Calculated properties

ordered Si0.5Ge0.25Sn0.25 (Pmm2) (biaxial ε∥ = +3%, (001) plane) was studied in DFT (PBEsol), where its energy relative to the unstrained cell equals 15.00 meV/atom and its mean in-plane stress, positive in tension equals 3.270 GPa.